Computed values

| Formula | Space group | Theory | Remark | Formation energy [eV per atom] |
|---|---|---|---|---|
| Co2FeMn | I-4m2, tetragonal | r2SCAN | doubtful: it includes the strain energy of another functional's geometry | 0.17 |